Calculated properties

compound, symmetry, case, theory, result
AlGaSrSe4, "P4/nbm, #125", -, r2SCAN+rVV10, minimum interband spacing to the next-higher band over near-edge electron states 1.78 eV; effective electron mass m_n* in the direction of lowest mass 0.21 m_0; maximum directional electron effective mass 0.47 m_0; energy separation between the CBM and the opposite-spin conduction band edge 0.00 eV; energy separation to the next conduction band at the CBM 1.96 eV; closest approach in energy of the top valence band to the next lower band around the VBM 0.00 eV
Li3UO4, I4/mmm, -, r2SCAN+U, B_0 104 GPa
CaZn4O5, P3m1, -, r²SCAN, ΔE_f -1.85 eV/atom
Nb4AlC2, P63/mmc, (0001) surface, the study of adsorption in HSE06 (starting from r2SCAN's structures), HSE06 ΔE_ads(H) -1.53 eV; HSE06 ΔE_ads(Cl) -2.84 eV; HSE06 adsorption energy difference ΔE_H* − ΔE_Cl* 1.31 eV
Zn5Nb (001) surface, "P4/mmm, #123", sites: 2, "RPA, on RPBE's structures", adsorption energy of CO in the random phase approximation -0.25 eV
GaCu3Li2, "R-3m, #166", -, r²SCAN, ΔE_f -0.17 eV/atom
Al3FeSc4, "P4/mmm, #123", -, r²SCAN, "degree of current spin polarization (negative when minority-spin dominated) 25 %; ω_p,min over all directions 2.70 eV; maximum plasma frequency over all directions 3.57 eV; bulk resistivity times mean free path, ρ_0λ 19.3 10⁻¹⁶ Ω m²; ρλ along the best axis 16.4 10⁻¹⁶ Ω m²; (ρλ)_max (worst axis) 30.0 10⁻¹⁶ Ω m²"
Gd2GeB2O8, P21/c, -, r²SCAN, ΔE_f -2.87 eV/atom
Nb8InCo7Sr16O48, "Fm-3m, #225", -, r2SCAN+U, ΔE_f -2.81 eV/atom
Ta2Ba3O7, "I4/mmm, #139", -, HSE06, total magnetic moment per atom 0.05 Bohr magnetons per atom
Sn2Sb2Te5, P-3m1, -, a search for surface states (r2SCAN), theoretical energy depth to which empty surface states extend into the bandgap 0.00 eV; theoretical band gap narrowing due to occupied surface states 0.00 eV; theoretical portion of the bandgap spanned by surface states 0.00 eV
Ga3SiCN3, "Pm, #6", chromium substituting for gallium, "the study of a defect (r2SCAN, against HSE06's band edges)", "defect formation energy for a midgap Fermi level, minimized over the allowed atomic chemical potentials 1.64 eV"